DFT results

Calculations on Au substituting for Cd in Cs4CdZnPb2 (space group C2/m) (1 in 4) with r2SCAN+rVV10 yield a substitution energy of 0.07 eV. Calculations on tetragonal Ti4Mo (space group #87) with r2SCAN+D3(BJ)-ATM yield a volume per atom of 16.6 A^3/atom. With vdW-DF3-opt2, we obtain for tetragonal Sc2HfGa5 (space group #107) a DOS near E_F (about ±0.4 eV) of 0.480 states/eV per atom. Calculations on the (010) surface of orthorhombic Y2PdGe (space group #38) (thickness t = 3.9 Å) with HSE yield an ionization potential of 2.13 eV. With HSE, we obtain for orthorhombic YInZnS3 (space group #63) a unit-cell parameter a of 3.956 Å, a b lattice parameter of 14.30 Å and a c lattice constant of 10.57 Å. Calculations on the (110) surface of tetragonal MgZr3Co2 (space group #123) (thickness t = 4.3 Å) with r²SCAN (remark: doubtful: it includes the strain energy of another functional's geometry) yield a γ_surf of 1.42 J/m2. With r2SCAN+D3(BJ), we obtain for orthorhombic Sc3TiN4 (space group #65) a DOS near E_F (about ±0.4 eV) of 0.188 states/eV per atom. Calculations on a 2D sheet of trigonal InGeS3 (space group #162) (layer count 2) with rVV10 yield a cleaving energy of 0.34 J/m2. Calculations on the (010) surface of monoclinic MgHgZnTe3 (space group #8) (thickness t = 8.9 Å) with r²SCAN yield a calculated energy band gap of 1.95 eV. With vdW-DF2, we obtain for tetragonal Li4SSe (space group #123) a conduction-band effective mass of 0.39 mₑ. With HSE, we obtain for the point defect Te(S) in tetragonal magnesium sulfide (space group #136) (1-in-16 replacement) a calculated largest gap near E_F of 3.910 eV and a calculated energy separation between the highest filled and lowest empty states of 3.910 eV. With r2SCAN-L, we obtain for tetragonal Co3NiSi8 (space group #123) a DOS near E_F (about ±0.4 eV) of 0.279 states/eV per atom. Calculations on the point defect V(Rh)^{0} (site 1 of 4) in tetragonal Rh9Co2Zn (space group #123) (48-atom simulation cell) with GGA-PBEsol yield a DOS near E_F (about ±0.4 eV) of 1.321 states/eV per atom, a near-E_F spin polarization of -4.37 %, a net spin magnetisation per cell of 23.65 μB and a largest local spin magnetic moment μ_spin of 1.841 μB. Calculations on the (11-20) surface of hexagonal Hf4C2AsTe (space group #187) (thickness t = 3.4 Å) with HSE yield a WF of 4.22 eV. Calculations on a (100) film of Zr2Ge (about 10 Å thick) with HSE yield a WF of 3.67 eV. Calculations on monoclinic Ba4Ca2FeRuSe12 (space group #12) with PET-OMat-S (machine-learned potential) yield a B_0 of 43 GPa.